{"compound": "Rb5TlC2O6F2", "space_group": "Pm", "method": "r2SCAN+D3(BJ)-ATM", "mean clamped-ion dielectric constant": 2.546, "directionally averaged long-wavelength refractive index": 1.596}
{"compound": "ordered Sc₀.₅In₀.₅N", "space_group": "P-4m2", "system": "uniaxial strain ε = -1.5% along [001]", "method": "hybrid DFT (HSE06)", "theoretical smallest direct gap [eV]": 2.963}
{"compound": "CaRu₂Sb₂", "space_group": "I4/mmm", "method": "DFT (r2SCAN)", "resistivity ρ at 300 K [μΩ·cm]": 23.0}
{"compound": "Si5C", "space_group": "P3m1", "system": "at 6 GPa", "method": "HSEsol", "theoretical electronic band gap [eV]": 0.00}
{"compound": "MnReRh₄Al₆", "space_group": "I4/mmm", "method": "revTPSS", "remark": "doubtful: it includes the strain energy of another functional's geometry", "mixing energy relative to MnRh₂Al₃ and ReRh₂Al₃ in the P4/mmm structure [meV/atom]": -26.45}
{"compound": "MgLa₂Al₇", "space_group": "P-4m2", "method": "DFT (LDA)", "average volume per atom [Å3/atom]": 20.9}
{"compound": "SrPbTeO₆", "space_group": "P312", "system": "+3% shear deformation between [0001] and [11-20]", "method": "r2SCAN0", "theoretical smallest direct gap [eV]": 4.469}
{"compound": "FeRhCoSi", "space_group": "F-43m", "system": "uniaxial strain ε = +2% along [001]", "method": "hybrid DFT (HSE06)", "average volume per atom [Å3/atom]": 12.4}
{"compound": "Zn₂TiGeO₆", "space_group": "R3", "method": "DFT (LDA)", "effective mass of electrons [m_0]": 1.63}
{"compound": "tetradymite-type Hf₂PTe₂", "space_group": "R-3m", "method": "HISS+SOC", "density of electronic states g(E) within roughly 0.2 eV on either side of the Fermi level [states/eV per atom]": 0.258}
{"compound": "ThTlInF₆", "space_group": "P-6", "system": "biaxially strained by +3% in the (0001) plane, cell otherwise fixed", "method": "DFT-PBEsol", "total energy per atom referenced to zero strain [meV/atom]": 9.759, "average in-plane stress (tensile positive) [GPa]": 2.821}
{"compound": "RuIn3", "space_group": "P42/mnm", "system": "+2.4% uniaxial strain along [110], other dimensions held", "method": "mBJ", "theoretical electronic band gap [eV]": 0.25}
{"compound": "NiGe₂", "space_group": "Pnnm", "method": "DFT-PBEsol", "ΔEf [eV atom⁻¹]": -0.20}
{"compound": "Mo₃W₂Ru", "space_group": "P4/mmm", "method": "WC", "density of electronic states g(E) within roughly 0.2 eV on either side of the Fermi level [states/eV per atom]": 0.972}
{"compound": "CuPt-ordered In₀.₅Al₀.₅P", "system": "external pressure of 6 GPa", "method": "DFT (r2SCAN)", "remark": "without LO-TO splitting", "highest-frequency Γ mode without LO–TO splitting [1/cm]": 460}
{"compound": "ordered Hf₀.₅Zr₀.₅Pb₂", "space_group": "P-1", "method": "DFT-PBEsol", "bulk modulus K [GPa]": 81}
{"compound": "AuCrS2", "space_group": "R-3m", "system": "-1% biaxial strain in the (10-10) plane", "method": "DFT-PBEsol", "theoretical electronic band gap [eV]": 0.34}
{"compound": "MgIrAgAl", "space_group": "F-43m", "method": "MS2", "ΔEf [eV atom⁻¹]": -0.36}
{"compound": "Ag₅Cu₃", "space_group": "P4/mmm", "method": "rMS-RPBEl", "remark": "doubtful: it includes the strain energy of another functional's geometry", "ΔEf [eV atom⁻¹]": 0.04}
{"compound": "L21 MnPd₂In", "method": "DFT (r2SCAN)", "density of electronic states g(E) within roughly 0.2 eV on either side of the Fermi level [states/eV per atom]": 0.407, "mean carrier speed at the Fermi energy [10⁵ m/s]": 8.612, "spin polarization around the Fermi energy [%]": -17.06, "maximum local spin moment [μB]": 4.304, "expt.": "ordered moment = 4.3 μB (cubic, for Mn, 4.2 K)"}
{"compound": "ordered Ga₀.₄Al₀.₆As", "space_group": "Cm", "system": "uniaxial strain ε = -2.4% along [100]", "method": "hybrid DFT (HSE06)", "theoretical electronic band gap [eV]": 1.86}
{"compound": "AlSc4Zr", "space_group": "P4/mmm", "method": "rMS-RPBEl", "ΔEf [eV atom⁻¹]": -0.14}
{"compound": "Ni₂CuIn", "space_group": "I-4m2", "method": "DFT (r2SCAN)", "bulk resistivity × MFP, basal plane [10⁻¹⁶ Ω m²]": 10.00, "out-of-plane (c-axis) ρλ product [10⁻¹⁶ Ω m²]": 6.750}
{"compound": "La3Y2LuSe3S3", "space_group": "Cm", "method": "BEEF-vdW", "density of electronic states g(E) within roughly 0.4 eV on either side of the Fermi level [states/eV per atom]": 0.533, "mixing energy relative to LaYSeS and LaLuSeS in the R3m structure [meV/atom]": 0.657}
{"compound": "MoIr2", "space_group": "Cmcm", "method": "DFT (r2SCAN)", "ΔEf [eV atom⁻¹]": -0.32}
{"compound": "Ba4BiTe2I", "space_group": "I4/mmm", "method": "DFT-PBEsol", "remark": "without LO-TO splitting", "highest-frequency Γ mode without LO–TO splitting [1/cm]": 103}
{"compound": "ScHfCu₂", "space_group": "I4/mmm", "method": "hybrid DFT (HSE06)", "remark": "doubtful: it includes the strain energy of another functional's geometry", "ΔEf [eV atom⁻¹]": -0.14}
{"compound": "Ga₇P₃As₃Sb", "space_group": "R3m", "system": "uniaxial strain ε = +2.4% along [0001]", "method": "DFT-PBEsol", "average volume per atom [Å3/atom]": 22.7}
{"compound": "Zn₄O₃S", "space_group": "I-42m", "method": "DFT-PBEsol", "remark": "doubtful", "static relative permittivity": 11.0}
{"compound": "tetragonal copper nitroprusside (FeCuC₅N₆O)", "system": "(001) biaxial strain, ε = +1.2%", "method": "DFT (r2SCAN)", "remark": "without LO-TO splitting", "highest-frequency Γ mode without LO–TO splitting [1/cm]": 2258}
{"compound": "HfV₃N₄", "space_group": "Pmm2", "method": "DFT (r2SCAN)", "ΔEf [eV atom⁻¹]": -1.30}
{"compound": "ThCr2Si2-type SrCo₂Si₂", "method": "DFT-PBEsol", "out-of-plane (c-axis) ρλ product [10⁻¹⁶ Ω m²]": 15.28}